Q: What does HSE06 give for Au1 Nb1 Ti1 [P4/nmm] (uniaxial strain ∥ [100]: +2.4%) (remark: without LO-TO splitting)?
A: The highest zone-center phonon frequency is 247 cm⁻¹.

Task: estimate the HSE06 result for MgZnSe2 [P3m1] (at 4.5 GPa).
Answer: calculated band gap 3.0 eV

Task: estimate the PBEsol result for Hg6 S5 Se1 [Pmm2] (remark: without LO-TO splitting).
Answer: highest zone-center phonon frequency 275 cm⁻¹

Task: estimate the HSE06 result for Ra2ZnSeO6 [Fm-3m].
Answer: calculated band gap 1.1 eV